DFT results

At the LC-ωPBE-D3(BJ)/SMD//B3LYP-D4 level, the scission of the Si-N bond of Si(NHSiH3)(OH)2-NHSiH3 (a Si3N4 model cluster) by OH⁻ in aqueous solution (3 further explicit waters, etchant at 1 mol/L, an alternative to the lowest path found, associative path) (remark: this method missed its lab check; ωB97M-V's Si-N barriers are far below those from measured etch rates) shows a ΔG‡(25 °C, largest rise from reactants or any earlier minimum) of 68.9 kJ/mol.